Sn2GeSi3N8 in C2; PBEsol+D3; computed E_gap 1.70 eV
4H diamond (carbon); hybrid DFT (HSE06); computed E_gap 5.75 eV [observed: C (diamond, Fd-3m): band gap = 5.33 eV (indirect)]